{"formula": "Ga4AlAs5", "sg": "Cm", "case": "(010) surface, 6.1 Å film", "xc": "GGA-PBE", "average nearest-neighbor distance [Å]": 2.482, "film thickness (nucleus to nucleus) [Å]": 4.561, "minimum nearest-neighbour distance [Å]": 2.458}
{"formula": "Ti3NbN4", "sg": "R-3m", "case": "(11-20) surface, 7.4 Å film", "xc": "DFT-LDA", "average nearest-neighbor distance [Å]": 2.006, "film thickness (nucleus to nucleus) [Å]": 6.033, "minimum nearest-neighbour distance [Å]": 1.943}
{"formula": "In2CO", "sg": "P3m1", "case": "(11-20) surface, 5.5 Å film", "xc": "GGA-PBE", "average nearest-neighbor distance [Å]": 2.160, "film thickness (nucleus to nucleus) [Å]": 4.119, "minimum nearest-neighbour distance [Å]": 2.134}
{"formula": "SiO2 (silicon(IV) oxide)", "sg": "Cc", "case": "(010) surface, 4.4 Å film", "xc": "GGA-PBE", "average nearest-neighbor distance [Å]": 1.641, "film thickness (nucleus to nucleus) [Å]": 2.287, "minimum nearest-neighbour distance [Å]": 1.620}